GFN1-xTB (tight binding) predicts that rock salt PbSe (Fm-3m, No. 225) (+5.4% shear strain between [001] and [110]) has an energy relative to the unstrained cell of 4.375 meV/atom and a shear stress of 1.006 GPa.